First-principles data

rhombohedral Ca6MgTl (R-3m), +3% (0001) biaxial strain | rev-vdW-DF2 | density of states within about 0.2 eV of the Fermi energy: 0.826 states/eV per atom
orthorhombic KTi2VF10 (Fdd2) | PBE+U | maximum local spin moment: 2.690 Bohr magnetons
Ge2ZrTiO6 (Amm2) | GGA-PBE | harmonic mean of the directional hole effective masses: 0.843 m₀
cubic MnFeCr4S8 (F-43m) | GGA-PBEsol (remark: not the ground state; doubtful: the average over energy may be far from the value at the Fermi level itself, and can even change the other way) | density of states within about 0.4 eV of the Fermi energy: 0.513 states/eV per atom | spin polarization around the Fermi energy: -21.38 %
hexagonal Mn2SeTe (P-6m2) | TPSS (remark: doubtful) | density of states within about 0.2 eV of the Fermi energy: 0.047 states/eV per atom
monoclinic CsKGe2Br6 (Pm) | r²SCAN | heat of formation: -1.31 eV/atom
monoclinic W2Mo2Se7Te (Cm) | DFT-LDA | calculated VBM–CBM gap: 0.85 eV
YNiC2 (Amm2) | PET-OMAD-S (machine-learned potential) | average volume per atom: 11.9 Å^3/atom